{"formula": "C20H16Br2", "sg": "P-1, no. 2", "case": "+1.5% (001) biaxial strain, out-of-plane dimension fixed", "xc": "r²SCAN+D3(BJ)", "remark": "doubtful", "mean electron mass [m_e]": 1.61}
{"formula": "Zn2Ag3CuSr4", "sg": "Cm, no. 8", "case": "+1% equibiaxial strain in (001)", "xc": "PET-OMat-S (machine-learned potential)", "energy relative to the unstrained cell [meV/atom]": 0.826, "mean in-plane stress, positive in tension [GPa]": 0.487}
{"formula": "Mn2Hg2SeTe3", "sg": "P3m1, no. 156", "xc": "GGA-PBEsol", "volume [Å³/atom]": 31}
{"formula": "AgRuF6", "sg": "P-31c, no. 163", "case": "at 20 gigapascals", "xc": "DFT-LDA", "largest spin moment on one atom [μB]": 1.873}
{"formula": "SnCa2Te3", "sg": "P-3m1, no. 164", "xc": "r²SCAN", "lattice constant a [Å]": 4.515, "lattice constant c [Å]": 11.13, "density [g/cm³]": 4.914, "mean distance to the nearest neighbour [Å]": 3.196}
{"formula": "Fe2NiAl3", "sg": "P4/mmm", "xc": "HLE17", "density of states within about 0.2 eV of the Fermi level [states/eV per atom]": 0.719, "spin polarisation near the Fermi level [%]": -51.87, "largest spin moment on one atom [μB]": 1.972}
{"formula": "Al3Au2PtZr2Hf", "sg": "Amm2, no. 38", "case": "-4.5% equibiaxial strain in (001)", "xc": "r²SCAN", "density of states within about 0.2 eV of the Fermi level [states/eV per atom]": 0.309, "energy relative to the unstrained cell [meV/atom]": 64.29, "mean in-plane stress, positive in tension [GPa]": -13.03}
{"formula": "AmI3", "sg": "P63/m", "xc": "r²SCAN", "remark": "doubtful", "calculated band gap [eV]": 0.0}
{"formula": "AgLaCa2Se4", "sg": "Cmmm, no. 65", "xc": "HSE", "remark": "doubtful", "hole mass (harmonic mean over directions) [m_e]": 0.522}
{"formula": "BiNa2Cs", "sg": "R-3m, no. 166", "xc": "HSEsol", "mean electron mass [m_e]": 0.07}
{"formula": "WTl6O12", "sg": "R-3, no. 148", "xc": "revPBE0", "calculated smallest direct gap [eV]": 2.099, "median energy of the optical transitions [eV]": 6.761}
{"formula": "Pd4ZrHf3Ge4", "sg": "Pm, no. 6", "case": "-0.5% equibiaxial strain in (001)", "xc": "r²SCAN", "energy relative to the unstrained cell [meV/atom]": 0.767, "mean in-plane stress, positive in tension [GPa]": -1.469}
{"formula": "Cd2MgTe3", "sg": "C2, no. 5", "case": "+4.5% [100]/[010] shear strain", "xc": "GGA-PBEsol", "remark": "doubtful", "hole mass (harmonic mean over directions) [m_e]": 0.374}
{"formula": "ZnNi9Sb2", "sg": "P4/mmm, no. 123", "xc": "SevenNet-0 (machine-learned potential)", "remark": "without LO-TO splitting", "top optical phonon [cm-1]": 236}
{"formula": "Co5PtCu", "sg": "I4mm", "case": "+2.25% shear strain between [110] and [001]", "xc": "r²SCAN", "density of states within about 0.2 eV of the Fermi level [states/eV per atom]": 0.674, "spin polarisation near the Fermi level [%]": -58.33, "largest spin moment on one atom [μB]": 2.061, "energy relative to the unstrained cell [meV/atom]": 2.503, "shear stress [GPa]": 3.034}
{"formula": "Al3Nb5C", "sg": "P6_3/mcm, no. 193", "xc": "r²SCAN", "lattice constant a [Å]": 7.833, "lattice constant c [Å]": 5.312, "density [g/cm³]": 6.560, "mean distance to the nearest neighbour [Å]": 2.492}